DFT results

Task: estimate the HSE result for the (110) face of monoclinic Pd$_2$Au$_2$Cu in #12 (14.1 Å film).
Answer: density of states within about 0.2 eV of the Fermi level 0.250 states/eV per atom